DFT results

When an unsupported 8-cation-layer (011) slab cleaved from ferroelectric o-ZrO2 (Pca21) (polar axis [001], positive face: F⁻ added, negative face: O → F, 2 each per 38 Å²) is calculated with LDA on r²SCAN+rVV10 geometries (remark: not checked against measurements; it may have no barrier to the lower form; only metastable), the vacuum level difference between the polar faces (positive minus negative) is 0.28 eV.

We ran DFT-r2SCAN on nitrogen substituting for oxygen in amorphous indium gallium zinc oxide (In:Ga:Zn = 2:1:3) (charge q = -1, nitride species, bond distances in Å: N-Zn 2.01, N-In 2.10, N-In 2.15, N-In 2.31) (remark: a learned potential made the glass) and found that its highest harmonic wavenumber of the defect with the host atoms frozen is 607 1/cm and its q_Bader of that N is -1.47 e.